{"formula": "amorphous InGaZnO4 (a-InGaZnO4)", "case": "O atom (bonded to 2 In, 1 Ga and 1 Zn; 3.77 Å from the defect) at an O vacancy holding one H (charge +1; as H on metal; the missing O was bonded to 1 In, 1 Ga and 1 Zn; nearest metals In at 1.9 Å, Ga at 2.3 Å, Zn at 2.4 Å, In at 2.8 Å and In at 3.4 Å)", "xc": "HSE06 on r2SCAN geometries", "remark": "such values missed their lab check; a learned potential made the glass", "¹⁷O NMR quadrupolar coupling parameter C_Q [MHz]": -2.04}